First-principles data

[revPBE+D3] Ga2PAs (space group F-43m): average volume per atom = 22.1 Å^3/atom
[SCAN] CuMgNaTe2 (space group P-4m2, #115): average volume per atom = 27.4 Å^3/atom
[GFN1-xTB (tight binding)] NbS2Se2W (space group P3m1, #156): average volume per atom = 17.6 Å^3/atom
[GGA-PBEsol] RbNaH2O2 (space group Pm), -1% uniaxial strain along [001]: average volume per atom = 15.6 Å^3/atom